compound	case	theory	shortest Ti-N bond distance [Å]	maximum Ti–N bond length [Å]	d(Ti–Si_ads) [Å]
bare (100) face of TiN	surface Ti atom (bonded to 5 N, and to Si of the adsorbate; 0.1 Å below the adsorbate-free surface's top heavy atom) beside intact adsorbed SiCl2, surface coverage 0.86 nm⁻²	r2SCAN+rVV10	1.99	2.31	2.48